## C dangling bond (backed by three Si) with added SH near the interface of SiO2 on the polar faces of 4H-SiC, 0.9 Å from the SiO2/4H-SiC(000-1) C-face interface (interface 2), on the 4H-SiC side
HSE06 results
remark: one site in one model; a lower structure may be missing; this method missed its lab check
transition level above valence band of 4H-SiC (+1/0): 0.41 eV